Calculations on Ca2Na2AsP (space group P-4m2) with DFT (LDA) (remark: doubtful: it includes the strain energy of another functional's geometry) yield a formation energy per atom of -0.9 eV per atom.
Calculations on Zn4TaTi (space group P4/mmm) with MACE-MPA-0 (machine-learned potential) yield a formation energy per atom of -0.1 eV per atom.
Calculations on La2HfZrO7 (space group Cm) with TM yield a formation energy per atom of -3.5 eV per atom.
Calculations on Ga4InAlPAs5 (space group Pmm2) with DFT-r2SCAN yield a formation energy per atom of -0.5 eV per atom.